formula; symmetry; system; functional; remark; result
bare Co(0001); -; "surface Co atom (bonded to 9 Co, and to Zn of the adsorbate; level with the adsorbate-free surface's top heavy atom; one of 3 alike) beside the adsorbed product of the step ZnEt2 → ZnEt* + Et*, coverage 1.19 per nm²"; PBEsol ΔSCF on r²SCAN+rVV10 geometries; "its lab check passed, but had no case like this; the product may have lower forms; about the mean of a spin-split line"; EB(Co 2p3/2) − EB(substrate Co 2p3/2) -0.13 eV
gallium(III) nitride (GaN); -; substitutional Cd on the Ga site next to substitutional Sn on the Ga site, charge +1, spin 1/2, about Cs symmetry, nucleus: Ga with 4 N at 1.93 to 1.95 Å, 1.95 Å from the atom with the most spin; PBEsol on HSE06 geometries; -; "⁶⁹Ga quadrupolar coupling constant CQ 9.97 MHz; spin density integrated over the atom's Voronoi cell 0.000 electrons"
monoclinic hafnia; P2_1/c; substitutional La on the Hf site next to interstitial Li, charge +1, spin 1/2, about C1 symmetry, nucleus: Hf with 7 O at 2.03 to 2.73 Å and 1 Li at 2.58 Å, 2.73 Å from the atom with the most spin; PBEsol on HSE06 geometries; the isotropic part lacks core polarization; "Hf-177 isotropic HFCC -9.16 MHz; ¹⁷⁷Hf anisotropic hyperfine parameter b (A∥ = a + 2b) -0.20 MHz"
magnesia (MgO); -; substitutional Sn on the Mg site, charge +1, spin 1/2, about Oh symmetry, nucleus: O with 5 Mg at 2.07 to 2.16 Å and 1 Sn at 2.18 Å, 2.18 Å from the atom with the most spin, mean of 6 alike; HSE06; this charge is never the stable one; "smallest-magnitude principal value of the ¹⁷O hyperfine tensor -104 MHz; oxygen-17 hyperfine interaction tensor eigenvalue with the middle absolute value -104 MHz; oxygen-17 hyperfine interaction tensor eigenvalue farthest from zero -147 MHz; core-polarisation term of the isotropic ¹⁷O HFCC 9.73 MHz"
cubic platinum (Pt); Fm-3m; free-standing 0.68 nm thick (111) film, 3 atomic layers, with 7.5 F atoms/nm² adsorbed in an ordered layer on the top face, 300 K, current along [1-21]; RPBE on rescaled PBEsol geometries; not checked against measurements; "width-normalized ballistic conductance 14.0 G₀/nm; Sharvin conductance per unit area 1.57 ×10¹⁵ S/m²; Sharvin conductance per unit area relative to the bulk value 0.769; fraction of bulk conductivity at the same constant scattering time 0.631; ballistic conductance normalized to the clean-film value in the same crystallographic direction 0.915"
H/Ge(110) surface, H-covered everywhere but the reaction site; -; reaction Si(SiH3)4(g) → Si(SiH3)3* + SiH3* (dissociative adsorption) at two bonded surface atoms (bare Ge and bare Ge), 1.36 nm² cell; rev-vdW-DF2//r²SCAN+rVV10; r2SCAN+rVV10 missed its lab check on barriers; "activation barrier relative to the adsorbed state 1.04 eV; ETS relative to separated reactants 0.53 eV; reverse barrier 1.95 eV; overall energy barrier (largest rise from any state to a later one) 1.04 eV"
fluorinated (0001)-oriented alpha-phase Al2O3, fluorine areal density 10.2×10¹⁴ cm⁻²; -; ligand transfer F* + SnCl4 → Cl* + SnFCl3, which hands Cl to a top Al atom (originally bonded to 2 O and 2 F), 1.37 nm² cell; r²SCAN+rVV10; "this method missed its lab check on barriers; a higher saddle may lie on the way; no saddle was found; the barrier from the intact adsorbed state is unknown; the starting site has a lower form"; "activation energy referenced to the starting configuration of the path 0.00 eV; maximum energy climb along the path through desorption, from any state to a later one 1.19 eV"
YAG (yttrium aluminum garnet); Ia-3d; substitutional Au on the Y site; HSE06; "spin-orbit coupling matters here, and is left out; less sure for a partly filled d or f shell; the host's gap may be too narrow"; "(+/0) thermodynamic transition level above the valence band edge 0.95 eV; donor ionization energy (+/0) 5.33 eV; acceptor ionization energy (0/−) 2.53 eV; (0/−) thermodynamic transition level below the conduction band edge 3.76 eV; (−/2−) thermodynamic transition level above the valence band edge 3.58 eV; (−/2−) thermodynamic transition level below the conduction band edge 2.71 eV"
a-InGaZnO4 cooled at a rate of 3 × 10¹² K/s; -; "Ga atom (bonded to 4 O; 3.43 Å from the defect) at an O vacancy holding one H (charge -1; as H on metal; the missing O was bonded to 2 In and 2 Zn; nearest metals In at 1.7 Å, Zn at 1.9 Å, In at 2.1 Å, Zn at 2.4 Å and Ga at 3.4 Å)"; r²SCAN; "not checked against measurements; a learned potential made the glass; it may ionize in a larger cell; metals trap two of the electrons, and in HSE06 such forms are almost never as stable as charge +1; without the cell's charged background, about 0.2 eV higher per unit of positive charge; with the core hole its sign may differ"; "initial-state Ga 1s core-level binding energy shift relative to the Ga average in the defect-free film 0.14 eV; initial-state Ga 1s core-level binding energy shift relative to the same atom in the defect-free structure 0.23 eV"
amorphous Ga-Zn-O with Ga:Zn = 2:1; -; "O atom (bonded to 3 Ga; 3.51 Å from the defect) at an O vacancy (charge 0; the missing O was bonded to 3 Ga; nearest metals Ga at 1.4 Å, Ga at 1.9 Å, Ga at 2.7 Å, Zn at 3.2 Å and Ga at 3.5 Å)"; HSE06 on r²SCAN geometries; "such values missed their lab check; a learned potential made the glass"; ¹⁷O quadrupole coupling C_Q (eQV_zz/h) 4.30 MHz
CH3CHCHC* dissociation into CH3CCHC* + H* on ScSi(010) (Sc/Si termination, c < a < b setting); -; -; optB88-vdW//rev-vdW-DF2; not checked against measurements; ΔEr (each adsorbed species calculated separately) -0.17 eV
hexagonal boron nitride (BN); P6_3mc; wurtzite structure, in tension along [0001], other stresses relaxed; RPBE; -; "σ_true at 1% tensile strain 9.31 GPa; σ_true at 2.5% tensile strain 21.9 GPa; σ_true at 5% tensile strain 38.7 GPa; σ_true at 7.5% tensile strain 49.4 GPa; σ_true at 8.8% tensile strain 50.8 GPa; σ_true at 10% tensile strain 50.5 GPa"